Calculated properties

Li2Al (space group Cmcm, #63) | DFT-PBEsol | crystallographic density D_x 1.381 g cm⁻³ | ⟨d_NN⟩ 2.704 angstrom | length of lattice vector a 2.704 angstrom | lattice parameter b 15.51 angstrom | c-axis length 4.685 angstrom | average of the 12 shortest interatomic distances from the Li site 2.859 angstrom
NbTaGe (space group I4/mmm) | DFT-r2SCAN | crystallographic density D_x 11.08 g cm⁻³ | ⟨d_NN⟩ 2.668 angstrom | length of lattice vector a 3.819 angstrom | c-axis length 14.24 angstrom | average of the 5 shortest interatomic distances from the Nb site 2.722 angstrom
MgLa3O (space group Pm-3m, #221), +2% uniaxial strain parallel to [001] | DFT-r2SCAN | crystallographic density D_x 5.589 g cm⁻³ | ⟨d_NN⟩ 2.773 angstrom | distance from magnesium to the closest atom in its first coordination shell 3.605 angstrom | longest Mg–X distance (X = first-shell neighbor) 3.650 angstrom | average strain perpendicular to the loading direction -0.489 %
RuCuZn2 (space group P4_2/mmc, #131) | DFT-r2SCAN | crystallographic density D_x 9.399 g cm⁻³ | ⟨d_NN⟩ 2.557 angstrom | length of lattice vector a 6.088 angstrom | c-axis length 5.632 angstrom
MnNbSe3 (space group P2_1/m, #11) | rVV10 | crystallographic density D_x 5.977 g cm⁻³ | ⟨d_NN⟩ 2.535 angstrom | length of lattice vector a 7.011 angstrom | lattice parameter b 3.463 angstrom | c-axis length 9.388 angstrom | lattice parameter β (conventional cell) 110.3 °
Hf3TiRh4Si4 (space group Cc) | DFT-r2SCAN | crystallographic density D_x 10.00 g cm⁻³ | ⟨d_NN⟩ 2.514 angstrom | length of lattice vector a 7.757 angstrom | lattice parameter b 12.87 angstrom | c-axis length 8.321 angstrom | lattice parameter β (conventional cell) 117.7 °
NbW3S2Se6 (space group P-6m2, #187) | rev-vdW-DF2 | crystallographic density D_x 8.076 g cm⁻³ | ⟨d_NN⟩ 2.519 angstrom | length of lattice vector a 3.301 angstrom | c-axis length 25.77 angstrom | average of the 6 shortest interatomic distances from the Nb site 2.580 angstrom
AsInPbCl6 (space group P312) | DFT-HSE06 | crystallographic density D_x 3.416 g cm⁻³ | ⟨d_NN⟩ 2.630 angstrom | length of lattice vector a 7.071 angstrom | c-axis length 6.844 angstrom | average of the 6 shortest interatomic distances from the As site 2.504 angstrom
beta-tin Si | r²SCAN+rVV10 | crystallographic density D_x 3.071 g cm⁻³ | ⟨d_NN⟩ 2.478 angstrom | length of lattice vector a 4.774 angstrom | c-axis length 2.665 angstrom | minimum pair distance r_min around Si sites 2.478 angstrom [observed: Si (Fd-3m): density = 2.3 g/cm³ (bulk)]
C12H8AgN5S3 (space group C2) | r²SCAN+D3(BJ) | crystallographic density D_x 1.938 g cm⁻³ | ⟨d_NN⟩ 1.264 angstrom | length of lattice vector a 29.54 angstrom | lattice parameter b 5.818 angstrom | c-axis length 4.272 angstrom | lattice parameter β (conventional cell) 95.92 °
Al3Si5N9O (space group Pbcm, #57) | DFT-HSE06 | crystallographic density D_x 3.290 g cm⁻³ | ⟨d_NN⟩ 1.722 angstrom | length of lattice vector a 4.711 angstrom | lattice parameter b 15.82 angstrom | c-axis length 9.844 angstrom | average of the 6 shortest interatomic distances from the Al site 2.199 angstrom
Cd5HgS5Se (space group Cm, #8) | DFT-r2SCAN | crystallographic density D_x 5.304 g cm⁻³ | ⟨d_NN⟩ 2.557 angstrom | length of lattice vector a 15.49 angstrom | lattice parameter b 4.204 angstrom | c-axis length 9.986 angstrom | lattice parameter β (conventional cell) 105.3 °
MgZn2Bi2 (space group P-3m1, #164) | DFT-PBEsol | crystallographic density D_x 7.641 g cm⁻³ | ⟨d_NN⟩ 2.856 angstrom | length of lattice vector a 4.404 angstrom | c-axis length 7.414 angstrom | average of the 6 shortest interatomic distances from the Mg site 3.063 angstrom
CoPtCu2Al4 (space group P4mm, #99) | DFT-PBEsol | crystallographic density D_x 7.891 g cm⁻³ | ⟨d_NN⟩ 2.531 angstrom | length of lattice vector a 2.883 angstrom | c-axis length 12.38 angstrom | average of the 8 shortest interatomic distances from the Cu site 2.568 angstrom
SnMo3S2Se6 (space group P3m1, #156) | r²SCAN+D3(BJ) | crystallographic density D_x 6.255 g cm⁻³ | ⟨d_NN⟩ 2.545 angstrom | length of lattice vector a 3.340 angstrom | c-axis length 25.95 angstrom | average of the 6 shortest interatomic distances from the Sn site 2.706 angstrom
Sc2FeIn4Sn2 (space group I4/mmm, #139) | DFT-PBEsol | crystallographic density D_x 7.146 g cm⁻³ | ⟨d_NN⟩ 2.743 angstrom | length of lattice vector a 4.370 angstrom | c-axis length 20.50 angstrom | average of the 3 shortest interatomic distances from the In site 2.713 angstrom
Hf3MoCo2Ge3 (space group Amm2, #38) | DFT-r2SCAN | crystallographic density D_x 11.41 g cm⁻³ | ⟨d_NN⟩ 2.532 angstrom | length of lattice vector a 3.668 angstrom | lattice parameter b 11.25 angstrom | c-axis length 6.820 angstrom | average of the 12 shortest interatomic distances from the Mo site 2.828 angstrom
Tl2NiH4 (space group I4/mmm, #139) | DFT-r2SCAN | crystallographic density D_x 7.816 g cm⁻³ | ⟨d_NN⟩ 1.856 angstrom | length of lattice vector a 4.940 angstrom | c-axis length 8.211 angstrom | average of the 8 shortest interatomic distances from the Tl site 2.705 angstrom
Sr2BiI (space group P4/mmm, #123) | DFT-PBEsol | crystallographic density D_x 5.601 g cm⁻³ | ⟨d_NN⟩ 3.304 angstrom | length of lattice vector a 4.788 angstrom | c-axis length 6.609 angstrom | average of the 6 shortest interatomic distances from the Sr site 3.359 angstrom
CdZn2O3 (space group P3m1) | DFT-PBEsol | crystallographic density D_x 6.114 g cm⁻³ | ⟨d_NN⟩ 1.994 angstrom | length of lattice vector a 3.310 angstrom | c-axis length 8.336 angstrom | average of the 4 shortest interatomic distances from the O site 2.052 angstrom
TaAu3 (space group Fm-3m, #225) | DFT-r2SCAN | crystallographic density D_x 18.54 g cm⁻³ | ⟨d_NN⟩ 2.821 angstrom | length of lattice vector a 6.515 angstrom | average of the 8 shortest interatomic distances from the Au site 2.821 angstrom
Co3Pt8 (space group C2/m, #12) | DFT-PBEsol | crystallographic density D_x 18.82 g cm⁻³ | ⟨d_NN⟩ 2.615 angstrom | length of lattice vector a 8.503 angstrom | lattice parameter b 3.814 angstrom | c-axis length 9.812 angstrom | lattice parameter β (conventional cell) 105.5 °
Ba2CoAgN2 (space group Pmmm) | DFT-r2SCAN | crystallographic density D_x 6.316 g cm⁻³ | ⟨d_NN⟩ 2.221 angstrom | length of lattice vector a 3.622 angstrom | lattice parameter b 4.247 angstrom | c-axis length 8.023 angstrom | average of the 2 shortest interatomic distances from the Ag site 2.124 angstrom
Pt3CuNi4 (space group Pmm2, #25) | DFT-PBEsol | crystallographic density D_x 14.74 g cm⁻³ | ⟨d_NN⟩ 2.506 angstrom | length of lattice vector a 2.648 angstrom | lattice parameter b 3.584 angstrom | c-axis length 10.48 angstrom | average of the 12 shortest interatomic distances from the Cu site 2.617 angstrom
ScTiNi2 (space group P4/mmm) | DFT-PBEsol | crystallographic density D_x 6.116 g cm⁻³ | ⟨d_NN⟩ 2.589 angstrom | length of lattice vector a 3.021 angstrom | c-axis length 6.254 angstrom | average of the 13 shortest interatomic distances from the Ni site 2.769 angstrom
HfTaTi2O8 (space group C2/m, #12) | DFT-r2SCAN | crystallographic density D_x 7.086 g cm⁻³ | ⟨d_NN⟩ 1.994 angstrom | length of lattice vector a 9.417 angstrom | lattice parameter b 6.171 angstrom | c-axis length 4.703 angstrom | lattice parameter β (conventional cell) 90.64 °
Mg2Sn4CN (space group P-3m1) | DFT-r2SCAN | crystallographic density D_x 5.980 g cm⁻³ | ⟨d_NN⟩ 2.589 angstrom | length of lattice vector a 3.377 angstrom | c-axis length 15.45 angstrom | average of the 3 shortest interatomic distances from the Sn site 2.411 angstrom
BeHgMgS3 (space group Imm2, #44) | DFT-r2SCAN | crystallographic density D_x 4.431 g cm⁻³ | ⟨d_NN⟩ 2.320 angstrom | length of lattice vector a 3.794 angstrom | lattice parameter b 3.822 angstrom | c-axis length 17.06 angstrom | average of the 4 shortest interatomic distances from the Mg site 2.419 angstrom
Hf6PdSn (space group P3, #143) | DFT-r2SCAN | crystallographic density D_x 13.03 g cm⁻³ | ⟨d_NN⟩ 2.808 angstrom | length of lattice vector a 7.767 angstrom | c-axis length 9.481 angstrom | average distance from the Hf site to its first coordination shell 3.154 angstrom
GaAl3SbPAs2 (space group Imm2), Imm2 order with 100% unlike pairs | DFT-HSE06 | crystallographic density D_x 3.959 g cm⁻³ | ⟨d_NN⟩ 2.452 angstrom | length of lattice vector a 8.133 angstrom | lattice parameter b 8.137 angstrom | c-axis length 11.49 angstrom
SrScIr2Ga2 (space group P-3m1, #164) | DFT-r2SCAN | crystallographic density D_x 8.935 g cm⁻³ | ⟨d_NN⟩ 2.722 angstrom | length of lattice vector a 4.376 angstrom | c-axis length 7.357 angstrom | average of the 7 shortest interatomic distances from the Ir site 2.646 angstrom
hexagonal close-packed Ni | DFT-PBEsol | crystallographic density D_x 9.378 g cm⁻³ | ⟨d_NN⟩ 2.443 angstrom | length of lattice vector a 2.443 angstrom | c-axis length 4.020 angstrom | minimum pair distance r_min around Ni sites 2.443 angstrom [observed: a = 2.495, c = 4.088 Å (α, hcp, 298 K); Ni (Fm-3m): density = 8906 kg/m³ (293 K)]